Calculations on a surface Hf atom (bonded to 5 O and N, and to O of the adsorbate; 1.2 Å below the adsorbate-free surface's top heavy atom) beside the adsorbed product of the step N-H* + MoO2Cl2 → N-MoO2Cl* + HCl on aminated monoclinic HfO2(001), with 3.8 bridging NH2 and 3.8 bridging OH per nm² (coverage 0.95 per nm²) with PBEsol ΔSCF on r²SCAN+rVV10 geometries (remark: its lab check passed, but had no case like this; the surface is metastable, as it has a lower form; its calibration, in a metal, may not carry over; the product may have lower forms; less sure for a transition metal in a compound) yield a Hf 4f7/2 binding energy (referenced to the vacuum level of the adsorbate-free surface, calibrated to one measured line) of 20.13 eV.